First-principles data

crystal, space group, case, method, remark, substitution energy [eV]
Ti₅P₃, #193, "vanadium at the Ti position (5-fold site), 1 in 20", PET-MAD-S 1.6 (machine-learned potential), -, 0.77
NbTi₂SiC₄, #156, "B at the C position (BC) (next to 3 Si and 1 Ti), 1 in 16", HSE06, doubtful: it includes the strain energy of another functional's geometry, 0.90
Sc₂InC, #166, "Zn at the In position (ZnIn), 1 in 7", r2SCAN, -, 0.95
TaNbAsP, #9, "Ge at the As position (GeAs) (site 1 of 2), 1 in 8", PBEsol, -, 0.92
La₄GaSn₃, #25, "Pb at the Sn position (PbSn) (site 2 of 3), 1 in 12", r2SCAN, -, 0.29
infinite-layer SrCuO2, P4/mmm, "As substituting for Cu, 1 in 8", PBEsol, doubtful, -0.77
AgGa₂AsSe₂, #119, "Zn at the Ga position (ZnGa), 1 in 10", LDA, doubtful: it includes the strain energy of another functional's geometry, 0.35
HfCo₃Al₂, #164, "Ir at the Co position (IrCo) (next to 4 Al and 4 Hf), 1 in 18", PBEsol, -, -0.55